DFT results

Crystal & Symmetry & System & Theory & Remark & Result & experiment \\
\hline
calcium fluoride & Fm3̄m & +0.75% [110] uniaxial strain & GW (G₀W₀@PBE) & - & theoretical VBM–CBM gap 10.5 eV & unstrained CaF2 (Fm-3m): band gap = 11.6 eV \\
GaPbLi₃Te₄ & P4̄3m & - & PBEsol & doubtful & me* 0.26 m0 & - \\
NbTaSe₅ & Pmm2 & - & PBEsol & - & orientationally averaged effective hole mass (harmonic average) 1.218 m0 & - \\
Bi2Se3 & - & sheet & HSE06@PBE & - & theoretical lowest direct bandgap 1.742 eV & - \\
PdPtGe & Amm2 & - & PBEsol & - & formation energy -0.5 eV per atom & - \\
NaAu2N & P4/mmm & - & SevenNet-l3i5 (machine-learned potential) & - & V/N 21 Å3/atom & - \\
orthorhombic magnesium germanium nitride & - & -1.5% isotropic strain within the (001) plane & PET-OMAD-S (machine-learned potential) & - & energy relative to the unstrained structure 5.520 meV per atom; mean in-plane stress σ∥ (positive = tensile) -5.122 GPa & - \\
Mg₃AuAg₂Y₃ & Amm2 & - & PBEsol & - & formation energy -0.2 eV per atom & - \\
RuLaBa₂O₆ & R3̄ & - & LDA & doubtful: it includes the strain energy of another functional's geometry & total energy with respect to the P1̄ structure 0.14 meV per atom & - \\
platinum silicide & Fm3̄m & - & PET-MAD-S 1.6 (machine-learned potential) & - & total energy with respect to the Pnma structure 379.2 meV per atom & - \\
GeBiSbTe₄ & C2/m & -2.4% isotropic strain within the (001) plane & PBEsol & - & V/N 29 Å3/atom & - \\
ZnMg₂O₃ & I4/mmm & +0.75% isotropic strain within the (001) plane & LDA & - & V/N 9 Å3/atom & - \\